DFT results

| formula | space group | functional | remark | formation energy [eV per atom] |
|---|---|---|---|---|
| rhombohedral KTaF6 (potassium hexafluorotantalate) | R-3 | DFT (r2SCAN) | - | -3.50 |
| InHOS | P21/m | r2SCAN+D4 | doubtful: it includes the strain energy of another functional's geometry | -1.17 |